First-principles data

compound & system & method & remark & ²⁷Al isotropic hyperfine coupling constant [MHz] & ²⁷Al dipolar hyperfine coupling b (A_∥ = a_iso + 2b) [MHz] \\
\hline
sapphire (Al2O3) & F_O-Y_Al pair, charge 0, spin 1/2, about C1 symmetry, nucleus: Al with 5 O at 1.78 to 2.11 Å, 2.73 Å from the atom with the most spin & r2SCAN on HSE06 geometries & this charge is never the stable one; the isotropic part lacks core polarization & 718 & 32.8 \\
w-AlN & C_N-O_N pair, charge +1, spin 1/2, about C1 symmetry, nucleus: Al with 3 N at 1.86 to 1.89 Å and 1 C at 2.04 Å, 2.04 Å from the atom with the most spin & HSE06 & the isotropic part lacks core polarization & 49.9 & 18.7 \\